First-principles data

r²SCAN run on alpha-CaF2, Vac_Ca-mediated Li_Ca diffusion, path: the lowest for long-range travel, charge -3 (remark: the pair may not be bound; a rival form or path lies close; not checked against measurements) finished: energy barrier to migration with the cell volume changed hydrostatically by -1.5% = 1.802 eV, energy barrier to migration with the cell volume changed hydrostatically by +1.5% = 1.675 eV, E_m at +2% biaxial (001) in-plane strain, most favourable orientation = 1.447 eV, lowest migration barrier over all orientations with uniaxial stress along [110] giving -1% strain = 1.679 eV, lowest migration barrier over all orientations with uniaxial stress along [110] giving +1% strain = 1.679 eV